First-principles data

When H_{O} in baddeleyite-type HfO2 (threefold-coordinated O site, charge state -1, H displaced off-site on relaxation) is calculated with DFT (PBEsol) (remark: rough, as an atom is too loosely held to be harmonic), the on-site force constant of H (softest direction) is 1.5 eV/Å², the on-site force constant of H (intermediate direction) is 4.6 eV/Å² and the on-site force constant of H (stiffest direction) is 7.4 eV/Å². In experiments on Fe (Im-3m), the vacancy formation energy is 154 kJ/mol. When V_{Fe}^0 in cubic Fe (Im-3m) (ferromagnetically ordered) is calculated with PBEsol on rescaled RPBE geometries (remark: not checked against measurements), the formation energy is 2.44 eV. We ran r2SCAN ΔSCF on r2SCAN+rVV10 geometries on an O atom (in C2H7HfO3; bonded to C and Hf; accepting an H bond from O; one of 2 alike) of the adsorbed product of the step O-Hf(OMe)3* + H2O → O-Hf(OH)(OMe)2* + MeOH (earlier: Hf(OMe)4 monomer binds at O-H and loses OMe as MeOH) on α-cristobalite SiO2(101) slab with single (Q3) silanols at a coverage of 4.9 nm⁻² (surface coverage 0.61 nm⁻²) (remark: not checked against measurements; the product may have lower forms) and found that its core-level O 1s binding-energy shift (relative to O bonded to C and Hf in gaseous Hf(OMe)4) is 0.30 eV, its initial-state part of the O 1s shift (relative to O bonded to C and Hf in gaseous Hf(OMe)4) is 1.01 eV and its final-state (screening) part of the O 1s shift (relative to O bonded to C and Hf in gaseous Hf(OMe)4) is -0.71 eV. We ran RPBE//r2SCAN+rVV10 on the etch step *IrO + *O → IrO2(g) (the Ir is an adatom, and takes O from the terrace) on Ir(111) with 1.0 O/nm² on the terrace (1.02 nm² surface cell) (remark: not checked against measurements; a higher saddle may lie on the way) and found that its activation barrier is 0.93 eV and its reverse barrier (from the adsorbed products) is 0.43 eV. We ran LC-ωPBE-D3(BJ)/SMD//B3LYP-D4 on Si–Si bond rupture in aqueous medium with H3PO4 as the etching species (silicon represented by the cluster SiH2(SiH3)–SiH3) (with 3 extra water molecules treated explicitly, 1 mol L⁻¹ etchant, direct pathway involving no adduct) (remark: this method missed its lab check) and found that its Gibbs energy of the reactant complex relative to the separated reactants (25 °C) is 29.1 kJ/mol, its Gibbs energy of the transition state relative to the separated reactants (Si-O forms, Si-Si breaks and 2 H transfers, 25 °C) is 142.8 kJ/mol and its Gibbs energy of the product complex relative to the separated reactants (25 °C) is -32.5 kJ/mol. We ran r2SCAN+rVV10 on the etch step (*Ge)2(*GeH)GeH + HF(g) + HF(g) → (*Ge)2(*GeH)GeF + HF(g) + H2(g) (HF replacing H, with a second HF as the proton's relay) on H-terminated Ge(100)-(2×1) (one H per dimer atom) (1.28 nm² surface cell) (remark: its k-points omit Γ, so the gap may be too wide) and found that its lowest unoccupied level of the slab (after the step, with any gaseous product gone, relative to vacuum) is -3.83 eV. When a vacant O lattice site in beta-Ga2O3 (C2/m) (fourfold O site, neutral, 1e20 defects/cm³, axes b < c < a) is calculated with HSE06 (partly with r2SCAN force constants) + T-matrix and Boltzmann transport (remark: the same calculation in r2SCAN missed its lab check; a lower structure may have been missed; this charge state may not be the stable one), the lattice thermal conductivity at 300 K (along a) is 10.3 W/(m K), the lattice thermal conductivity at 300 K (along b) is 16.6 W/(m K) and the lattice thermal conductivity at 300 K (perpendicular to a and b) is 14.1 W/(m K). When Ta_{i} in zinc-blende SiGe (F-43m) (alloy with ordered site occupancies, in the most stable geometry found along its diffusion pathway) is calculated with hybrid DFT (HSE06) (remark: not checked against measurements), the relaxation volume (charge 0) is 9.0 Å³. When the reaction CH2OH* → HCHO* + H* on Al-terminated θ-CuAl2(001) is calculated with optB88-vdW//rev-vdW-DF2 (remark: the same calculation in rev-vdW-DF2 missed its lab check), the activation barrier from the adsorbed reactant is 0.42 eV. We ran PBEsol on rescaled r2SCAN geometries on a free-standing (111) nanofilm (thickness 3.02 nm) of cubic W (Im-3m) (33-layer slab at 300 K, current in the [10-1] direction) (remark: not checked against measurements) and found that its ballistic conductance per width (Fermi level shifted by -0.2 eV) is 20.0 G₀/nm, its ballistic conductance per width (Fermi level shifted by -0.1 eV) is 17.7 G₀/nm, its ballistic conductance per width (Fermi level shifted by +0.1 eV) is 17.8 G₀/nm and its ballistic conductance per width (Fermi level shifted by +0.2 eV) is 18.9 G₀/nm. When the reaction Ru(EtCp)(dmpd)* + H* → Ru(EtCp)* + Hdmpd* on Ru(10-11) (Hdmpd: 2,4-dimethyl-1,3-pentadiene, dmpd: 2,4-dimethylpentadienyl) is calculated with rev-vdW-DF2 (remark: this method missed its lab check; the path may rise further; only an estimate, as no saddle converged), the activation barrier from the separately adsorbed reactants is 0.87 eV. When the abstraction reaction IrCl3 + CH3 → IrCl2 + CH3Cl in the gas phase is calculated with CCSD(T)//ωB97X-D3(BJ) (remark: the same calculation in ωB97M-V missed its lab check on transition metals' reaction enthalpies; strong spin-orbit coupling is left out), the reaction enthalpy at 298 K is -103.0 kJ/mol.